Computed values

Q: What does DD-RSH-CAM give for H substituting for P in In₄AsP₃ [#215] (ordered alloy)?
A: The shortest H–In bond length, q = 0 is 1.98 Å and the H displacement from the ideal lattice site, charge state 0 is 1.33 Å.

Task: estimate the r²SCAN+rVV10 result for H substituting for Sb in indium antimonide.
Answer: shortest H–In bond length, q = +2 1.79 Å, H displacement from the ideal lattice site, charge state +2 0.89 Å, shortest H–In bond length, q = 0 1.81 Å and H displacement from the ideal lattice site, charge state 0 1.03 Å